DFT results

## fluorine-passivated wurtzite ZnO(10-10) with 11.9 fluorine atoms per nm², reaction Zn(HCOO)2* → Zn vacancy + Zn(HCOO)2(g) at a top Zn atom (originally bonded to 4 F and 1 O), cell area 1.34 nm²
r²SCAN+rVV10 results
remark: not checked against measurements; the surface is metastable, as it has a lower form
desorption energy of the etch product: 3.14 eV